With r2SCAN, we obtain for Ti5Zn2Al [I4/mmm] (remark: the magnetic order is undecided) a net spin moment of 0.3 μB/atom. With r2SCAN, we obtain for monoclinic Pd8AgAu2 [C2/m] (remark: the magnetic order is undecided) a net spin moment of 0.2 μB/atom. With r2SCAN, we obtain for monoclinic HfMoO4 [C2/m] a net spin moment of 0.0 μB/atom. With r2SCAN, we obtain for orthorhombic Ba3PtGa2 [Pnma] a net spin moment of 0.0 μB/atom. Calculations on trigonal Nb4W2Mo3 [P-3m1] with r2SCAN yield a net spin moment of 0.0 μB/atom. Calculations on tetragonal PbGeO4 [I4_1/a] with r²SCAN+rVV10 yield a net spin moment of 0.0 μB/atom. With HSE06, we obtain for hetaerolite (ZnMn2O4) a net spin moment of 0.0 μB/atom. Calculations on cubic La3InC [Pm-3m] with r2SCAN yield a net spin moment of 0.0 μB/atom. With r²SCAN+rVV10, we obtain for orthorhombic La2Mg5Ag3 [Cmc2_1] a net spin moment of 0.0 μB/atom. Calculations on monoclinic CuTaO3 [C2/m] with HSEsol yield a net spin moment of 0.0 μB/atom. With r2SCAN, we obtain for Er2ZnS4 [Pnma] (remark: 4f moments left out) a net spin moment of 0.0 μB/atom. Calculations on cubic HfTaTc2 [Fm-3m] with r2SCAN yield a net spin moment of 0.0 μB/atom. Calculations on triclinic Ca2SnGeSi2O10 [P-1] with r2SCAN yield a net spin moment of 0.0 μB/atom. Calculations on Heusler Mn2VAl with PBEsol yield a net spin moment of 0.5 μB/atom. As measured, Mn2VAl (Fm-3m) has a saturation moment per atom of 0.455 μB (L2_1). With r²SCAN+rVV10, we obtain for hexagonal CdTe [P6_222] a net spin moment of 0.0 μB/atom. Calculations on ilmenite-type ZnGeO3 with PBE0 yield a net spin moment of 0.0 μB/atom. Calculations on monoclinic Sc4TaN5 [C2/m] with r²SCAN+rVV10 yield a net spin moment of 0.0 μB/atom. Calculations on monoclinic Mn6AlSi [C2/m] with r2SCAN (remark: the magnetic order is undecided) yield a net spin moment of 0.0 μB/atom. Calculations on BaAg3Al2 [Cmcm] with r2SCAN yield a net spin moment of 0.0 μB/atom. Calculations on rhombohedral Ca2Zr7O16 [R-3] with r2SCAN yield a net spin moment of 0.0 μB/atom. Calculations on rhombohedral SrHgS2 [R-3m] with HSEsol yield a net spin moment of 0.0 μB/atom. Calculations on Sn2BiTe [R-3m] with r²SCAN+rVV10 yield a net spin moment of 0.0 μB/atom. With r2SCAN, we obtain for rhombohedral In2BiTe [R-3m] a net spin moment of 0.0 μB/atom. Calculations on orthorhombic Rh2AgZn3 [Cmmm] with r²SCAN+rVV10 yield a net spin moment of 0.0 μB/atom.